{"compound": "BTO", "space_group": "P4mm", "system": "tetragonal perovskite structure, in tension along [001], other stresses relaxed", "method": "r2SCAN", "remark": "in r2SCAN the structure is unstable, or nearly so, even before it's strained; the structure may change to another form before the highest stress", "volume change (at 27.5% tensile strain) [%]": 15.1, "volume change (at 30% tensile strain) [%]": 16.3, "volume change (at 32.5% tensile strain) [%]": 17.6, "volume change (at 35% tensile strain) [%]": 18.9, "volume change (at 37.5% tensile strain) [%]": 20.3, "volume change (at 40% tensile strain) [%]": 21.6}
{"compound": "amorphous oxide with a metal composition of In:Ga:Zn = 1:3:6", "system": "O atom (bonded to 1 Ga and 3 Zn; 3.05 Å from the defect) at an O vacancy (charge +2; the missing O was bonded to 4 Zn; nearest metals Zn at 2.2 Å, Zn at 2.3 Å, Zn at 2.5 Å, Zn at 2.6 Å and Zn at 2.7 Å)", "method": "HSE06 on r2SCAN geometries", "remark": "such values missed their lab check; a learned potential made the glass", "quadrupole coupling C_Q of ¹⁷O [MHz]": 3.83}
{"compound": "the gas-phase dissociative electron attachment e⁻ + nPrCOOH → CH3CH2CHC(O)OH⁻ + H", "system": "parent molecule: butyric acid", "method": "ωB97M-V//ωB97X-D3(BJ)", "remark": "not checked against measurements", "thermochemical threshold energy at 0 K [eV]": 2.38}
{"compound": "germanium (100)-(2×1) surface with one OH group and one hydrogen atom per dimer and the groups lined up on one side of the row", "system": "band of the bend of OH bonded to Ge and Hf (the higher in wavenumber of 2 such; one mode per cell) at the reacting site after the step O-H* + HfCl4 → O-HfCl3* + HCl, 1.3 nm² supercell", "method": "PBEsol", "remark": "not checked against measurements; the product may have lower forms; rough, from few k-points", "infrared intensity (per cell, summed over both in-plane directions) [km/mol]": 150}
{"compound": "single-atom Al on a free-standing graphene monolayer with a C divacancy", "method": "rev-vdW-DF2 on r2SCAN+rVV10 geometries", "remark": "not checked against measurements; leaving the opening costs more", "barrier to pass through the sheet from its deepest site [eV]": 3.07}
{"compound": "amorphous InZnO_x (In/Zn = 1/3)", "system": "O atom (bonded to 1 In and 3 Zn at 1.91 to 2.16 Å) (the 3rd highest in coupling of 3 such), pristine structure from quench run 4", "method": "r2SCAN", "remark": "such values missed their lab check; a learned potential made the glass", "quadrupole coupling C_Q of ¹⁷O [MHz]": -3.01, "field-gradient asymmetry η": 0.80}
{"compound": "gallium–indium neutral-atom pair in isolation", "system": "spin-polarized (unrestricted), lowest state found", "method": "scalar-relativistic r2SCAN", "expectation value of S² (1.3 Å apart)": 2.01, "expectation value of S² (1.4 Å apart)": 2.01, "expectation value of S² (1.5 Å apart)": 2.01, "expectation value of S² (1.6 Å apart)": 2.01, "expectation value of S² (1.8 Å apart)": 2.01, "expectation value of S² (2 Å apart)": 2.01}
{"compound": "m-phase ZrO2 (P21/c) containing silicon at 6.25% and titanium at 6.25% of all cations", "system": "fully relaxed Zr28Si2Ti2O64 supercell, one special quasi-random structure", "method": "HSE06", "remark": "not checked against measurements; the monoclinic phase is strongly distorted", "calculated band gap (counting any defect levels) [eV]": 4.80}
{"compound": "aqueous-phase peracetic acid oxidation of the Si-Sn bond in a SiH2(OH)-SnH3 cluster representing SiGeSn", "system": "stepwise oxidative pathway, 1 M etchant, 3 added explicit waters", "method": "LC-ωPBE-D3(BJ)/SMD//B3LYP-D4", "remark": "this method missed its lab check", "Gibbs energy barrier at 25 °C (largest rise from the reactants or any minimum reached first) [kJ/mol]": 77.6, "log10 of the Eyring rate per bond in s⁻¹ (25 °C, 1 mol/L of etchant)": -0.8}
{"compound": "clean tantalum (110) surface", "system": "ordered monolayer of the carboxylic acid C9H18O2 (R-COOH → RCOO* + ½ H2, R = octyl), 5.21 molecules/nm², 2 per cell", "method": "rev-vdW-DF2", "remark": "this kind of calculation missed its lab check; such tilts were far too large; a carboxylate has bent over, and binds through its carbon too", "mean tilt of the tails from the surface normal [degrees]": 29.5}
{"compound": "the aqueous oxidation of the Si-Si bond of Si(OSiH3)3-SiH3 (a cluster model of silicon under its native oxide) by peracetic acid", "system": "3 further explicit waters, etchant at 1 mol/L, multistep oxidation", "method": "r2SCAN-D4/SMD//B3LYP-D4", "remark": "this method missed its lab check", "Gibbs energy of the reactant complex relative to the separated reactants (25 °C) [kJ/mol]": 26.7, "Gibbs energy of the intermediate relative to the separated reactants (adduct, 25 °C) [kJ/mol]": 57.2, "Gibbs energy of the second transition state relative to the separated reactants (Si-O forms, Si-Si breaks, O-O breaks and 2 H transfers, 25 °C) [kJ/mol]": 46.8, "Gibbs energy of the product complex relative to the separated reactants (25 °C) [kJ/mol]": -507.2}
{"compound": "product complex for the gas-phase ligand-exchange reaction BBr3 + AlH3 → BHBr2 + AlH2Br", "system": "multiplicity = 1", "method": "PW6B95-D3(BJ)//ωB97X-D3(BJ)", "remark": "not checked against measurements", "enthalpy at 298 K relative to the separated reactants [kJ/mol]": -223.4}
{"compound": "the reaction CH3O* → HCHO* + H* on Ru(10-11)", "method": "rev-vdW-DF2", "C-H distance in the transition state (breaking bond) [Å]": 1.43, "magnitude of the transition state's imaginary frequency (rigid slab) [cm-1]": 809, "net Bader charge on the adsorbate in the transition state [e]": -0.51, "zero-point correction to the forward barrier [eV]": -0.16}
{"compound": "amorphous SiO2 on amorphous InGaZnO4 (model 2)", "system": "In atom (bonded to 5 O at 2.06 to 2.25 Å; 2.7 Å from the defect's centre; 0.3 Å into the amorphous InGaZnO4 from the interface) at an O vacancy with added H (charge +3; 0.4 Å into the amorphous InGaZnO4 from the interface) in a stack", "method": "HSE06 ΔSCF", "remark": "atoms' shifts narrowly missed their lab check; one small model of the interface; includes a wider rearrangement of the stack; atoms move off their sites; the passivant doesn't stay bonded at the defect", "core-level In 3d binding-energy shift (relative to the same atom without the defect) [eV]": 1.43}
{"compound": "m-phase ZrO2 (P21/c) containing lutetium at 6.25% and tantalum at 6.25% of all cations", "system": "fully relaxed Zr28Lu2Ta2O64 supercell, one special quasi-random structure", "method": "r2SCAN+rVV10", "density [g/cm³]": 6.365, "effective polar phonon frequency [cm-1]": 344}
{"compound": "gaseous RuCl3⁻", "system": "quintet, anion of: ruthenium trichloride", "method": "ωB97X-D3(BJ)", "zero-point energy [eV]": 0.071}
{"compound": "amorphous InGaO_x (In/Ga = 3/1)", "system": "O atom (neighbours Ga at 1.82 Å (which has 4 O), In at 2.08 Å (5 O), In at 2.13 Å (5 O)), pristine structure from quench run 3", "method": "LAK ΔSCF on r2SCAN geometries", "remark": "not checked against measurements; a learned potential made the glass", "core-level O 1s binding-energy shift (relative to its element's mean in the defect-free film) [eV]": 0.21}
{"compound": "isolated Cu atom adsorbed on the clean α-Al2O3(0001) surface", "method": "PBEsol", "remark": "the same calculation in r2SCAN+rVV10 missed its lab check on metal adatoms", "adsorption energy from the free atom (negative if bound) [eV]": -1.204}
{"compound": "vacant N site near the boundary between non-crystalline Al2O3 and non-crystalline Si3N4", "system": "a-Si3N4 side, 0.2 Å from interface 2, local coordination 2 Al + 2 Si", "method": "HSE06", "remark": "one site in one model; the defect moves or rebonds away from this site; includes a wider rearrangement of the stack; this method missed its lab check", "effective correlation energy U (charge +1) [eV]": 0.72}
{"compound": "atomic H adsorbed on α-cristobalite SiO2(101) with 4.9 F per nm²", "system": "coverage 0.61 per nm²", "method": "r2SCAN+rVV10", "shortest nonbonded distance from adsorbate H to surface Si [Å]": 3.29}
{"compound": "the aqueous cleavage of the Si-O bond of SiF3-OSiF3 (a cluster model of SiO2) by acid hydrolysis with H3O⁺", "system": "3 further explicit waters, etchant at 1 mol/L, associative path", "method": "LC-ωPBE-D3(BJ)/SMD//B3LYP-D4", "remark": "this method missed its lab check; the vibrations don't confirm a saddle; probably too high, as the hydronium must stay beside the bond", "Gibbs energy of the first transition state relative to the separated reactants (Si-O forms and H transfer, 25 °C) [kJ/mol]": 57.3}
{"compound": "gas-phase dissociative ionization e⁻ + TiMeCl3 → TiMeCl2⁺ + Cl + 2 e⁻", "method": "PBE0-D3(BJ)//ωB97X-D3(BJ)", "remark": "not checked against measurements", "thermochemical threshold energy at 0 K [eV]": 12.40}
{"compound": "C2H6* dissociation to C2H5* + H* at the (111) surface of rhodium", "method": "rev-vdW-DF2", "remark": "not checked against measurements", "reaction energy (each species adsorbed separately) [eV]": 0.00}
{"compound": "a-InGaZnO4 (cooling rate 270 K/ps)", "system": "In atom (bonded to 5 O at 2.02 to 2.23 Å), pristine structure from quench run 6", "method": "r2SCAN with semicore states", "remark": "such values missed their lab check, which had only other elements; a learned potential made the glass", "quadrupole coupling C_Q of ¹¹⁵In [MHz]": -311}